Calculated properties

Formula; Space group; Theory; Result
(110)-oriented AlMg2AgSe4 surface; I-42m; r2SCAN+rVV10; surface formation energy 0.61 J m⁻²
K2Hg2Sb2Te5Se; Pmn21; r2SCANh; total magnetic moment per atom 0.00 μB per atom
VAcO3; I4/mcm; r²SCAN; "mass per unit volume 8.65 g/cm3; signed distance to the hull of all other phases (positive above) -160 meV/atom; cohesive energy of the solid 6.63 eV/atom"
Ag2Rh4Ir6Sb8Te7Se9; P3; r2SCAN+rVV10; heat of formation -0.44 eV/atom